DFT results

With transition-state theory on r²SCAN+rVV10, we obtain for one H2O molecule in SiO$_{2}$ (amorphous, densified) (at one cell's bottleneck, in a ring of 6 Si and 6 O atoms, centred 2.13 Å from the nearest atom of the undisturbed glass, closest contact H to O 1.92 Å) (remark: not checked against measurements; the glass is a bond-switching model; uncertain by an order of magnitude or more; a real film may be far more permeable) a common logarithm of that cell's permeation coefficient in mol/(m s Pa) for a dilute gas at 200 °C of -29.1, a common logarithm of that cell's permeation coefficient in mol/(m s Pa) for a dilute gas at 400 °C of -25.2 and a common logarithm of that cell's permeation coefficient in mol/(m s Pa) for a dilute gas at 900 °C of -21.0.